CoSnIrTe₂S (P2₁, No. 4), (001) surface | RPBE | C adsorption energy (RPBE) 3.58 eV
SmPd₂Pb (Pmma, No. 51), (100) surface | RPBE | C adsorption energy (RPBE) 3.31 eV | RPBE adsorption energy of CH₃ 0.48 eV
PdInGa (F4̄3m, No. 216), (111) surface, slab: large | RPBE | C adsorption energy (RPBE) 4.11 eV | RPBE adsorption energy of CH₃ 0.69 eV | RPBE ΔΔE_ads (C − CH₃) 3.42 eV
Ni₁₂In₆TaTe₁₂ (P2₁/m, No. 11), (010) surface | RPBE (remark: relaxed again to a volume 8% larger than its try's) | C adsorption energy (RPBE) 4.32 eV
Lu20Pa3HfZrAl15C32 (Cm), (001) surface | RPBE | C adsorption energy (RPBE) 2.61 eV
Ca₄ThB₁₀C₁₀ (P4/m, No. 83), (001) surface | RPBE | C adsorption energy (RPBE) 2.54 eV
Ca2IrGa3 (P63/mmc), (10-10) surface | RPBE | C adsorption energy (RPBE) 3.03 eV
ordered MnNi₂In₀.₅Ga₀.₅ (P4/mmm, No. 123), (112) surface | RPBE | C adsorption energy (RPBE) 2.09 eV | O adsorption energy (RPBE) -0.05 eV | carbon adsorption energy minus oxygen adsorption energy calculated with the RPBE functional 2.14 eV
Rh₅Ge₃ (P3̄m1, No. 164), (0001) surface | RPBE | C adsorption energy (RPBE) 2.17 eV
LuPtPb (F-43m), (100) surface | RPBE | C adsorption energy (RPBE) 3.48 eV | RPBE adsorption energy of CH₃ 0.69 eV | RPBE ΔΔE_ads (C − CH₃) 2.79 eV
ThMnCu₄ (F4̄3m, No. 216), (111) surface | RPBE | C adsorption energy (RPBE) 1.56 eV
half-Heusler TaPtGa, (210) surface | RPBE | C adsorption energy (RPBE) 1.27 eV
Pd₁₃Be₁₁Zn₂ (Cmmm, No. 65), (010) surface | RPBE | C adsorption energy (RPBE) 4.90 eV | RPBE adsorption energy of CH₃ 1.40 eV | RPBE ΔΔE_ads (C − CH₃) 3.50 eV
Rh₂SbTe₃ (Pc, No. 7), (010) surface | RPBE | C adsorption energy (RPBE) 4.44 eV | RPBE adsorption energy of CH₃ 1.01 eV | RPBE ΔΔE_ads (C − CH₃) 3.43 eV
NiBe (Pm-3m), (110) surface | RPBE | C adsorption energy (RPBE) 2.17 eV | O adsorption energy (RPBE) -1.10 eV | carbon adsorption energy minus oxygen adsorption energy calculated with the RPBE functional 3.26 eV
B2 RhGa, (110) surface | RPBE | C adsorption energy (RPBE) 3.38 eV | RPBE adsorption energy of CH₃ 1.04 eV | RPBE ΔΔE_ads (C − CH₃) 2.34 eV